Simulation summary

AlV3Nb2 [R-3m], hafnium atom occupying a vanadium lattice site, 1 in 12; DFT-HSE06; density of states within about 0.4 eV of the Fermi energy: 0.717 states/eV per atom
GaPt7Ca2P3 [I-4m2], neutral interstitial oxygen atom, 26-atom cell; WC; density of states within about 0.4 eV of the Fermi energy: 0.343 states/eV per atom